DFT results

amorphous multicomponent oxide with In, Ga and Zn cations in a mole ratio of 1:3:2, O atom (bonded to 1 Ga and 3 Zn; to 1 Ga and 2 Zn without the defect; 2.69 Å from the defect) at an O vacancy (charge 0; the missing O was bonded to 1 In, 1 Ga and 1 Zn; nearest metals Zn at 1.5 Å, Ga at 1.6 Å, In at 2.5 Å, Ga at 3.1 Å and Ga at 3.1 Å)
functional: LAK on r²SCAN geometries
remark: such values missed their lab check; a learned potential made the glass
¹⁷O NMR quadrupolar coupling parameter C_Q: 3.24 MHz

Nb–O bond cleavage in NbO(OH)2-ONbO(OH)2 (a cluster model of Nb2O5) by HCl in aqueous solution, 3 more waters included explicitly, 1 mol dm⁻³ etchant with its components already associated, metal first takes up the new ligand
functional: PBE0-D3(BJ)/SMD//B3LYP-D4
remark: this method missed its lab check; the metal has fewer neighbors than in many solids, so may react far more easily than its film; the metal may hold too few waters; ωB97M-V's barriers on metals are below measured ones; forms with a further bridge, which can be much lower, were left out
largest free energy barrier at 25 °C measured from the reactants or any preceding minimum: 43.5 kJ/mol
log10 of the pseudo-first-order Eyring rate constant per bond in s⁻¹ at 25 °C and 1 mol/L preassociated etchant: 5.2

gaseous CClI2, name: chlorodiiodomethyl radical
functional: ωB97X-D3(BJ)
Hirshfeld charge on C: -0.13 e
Hirshfeld charge on Cl: 0.01 e
per-atom I Hirshfeld charge: 0.06 e
Hirshfeld N$_α$ − N$_β$ for the C atom: 0.61
Hirshfeld N$_α$ − N$_β$ for the Cl atom: 0.15
Hirshfeld spin population per I atom: 0.12

tungsten adatom on a free-standing trigonal-prismatic (2H) WTe$_2$ monolayer
functional: dielectric-dependent range-separated hybrid r²SCAN
remark: the same atoms are lower as another defect; such values missed their lab check
(+/0) thermodynamic transition level above the valence band edge: 0.48 eV
(+/0) thermodynamic transition level below the conduction band edge: 1.42 eV
(+1/0) charge transition level relative to the vacuum level: -4.72 eV

the gas-phase reaction MoOF4 + cyclo[CH2SiH2CH2SiH2] → MoO(CH2SiH2CH2SiH2F)F3, second reactant: a molecular model of a carbosilane ring of two Si; surface modeled: a low-k organosilicate
functional: ωB97M-V//ωB97X-D3(BJ) (ωB97X-V for some structures)
Eckart-barrier tunneling enhancement factor at the highest saddle point at 100 °C: 1
Eckart-barrier tunneling enhancement factor at the highest saddle point at 200 °C: 1
Eckart-barrier tunneling enhancement factor at the highest saddle point at 300 °C: 1
Eckart-barrier tunneling enhancement factor at the highest saddle point at 400 °C: 1

gaseous Ni(CO)(PH3), name: carbonyl(phosphine)nickel
functional: ωB97X-D3(BJ)
Ni–C distance: 1.738 Å
Ni–P distance: 2.168 Å
C–Ni–P angle: 168 degrees

reaction Rh(cyclo[CH2CHCHCHCHCH])(MeCp)* → Rh(MeCp)* + cyclo[CH2CHCHCHCHCH]* on Rh(111)
functional: r²SCAN+rVV10//rev-vdW-DF2
remark: this method puts whole depositions too far uphill; the slab's lower magnetic state isn't used
Δ$_r$E for separately adsorbed species: -0.38 eV

the aqueous cleavage of the Si-O bond of SiF3-OSiF3 (a cluster model of SiO2) by HF, 3 further explicit waters, etchant at 1 mol/L, associative path
functional: r²SCAN-D4/SMD//B3LYP-D4
remark: this method missed its lab check; the change with temperature is unreliable
log10(k$_{Eyring}$/s⁻¹) per bond at 80 °C with 1 mol/L etchant: 8.7